Computed values

Calculations on rhombohedral Bi in R-3m with r2SCAN+rVV10 yield an elastic shear modulus of 17 GPa and an E-modulus of 44 GPa. When it is measured, the shear modulus is 11.8 GPa (291 K) and the Young's modulus is 32 GPa (in tension).

With DFT-r2SCAN, we obtain for SnZnHgCuLi₃SiS₈ in P1 a cell volume per atom of 20.8 Å³/atom.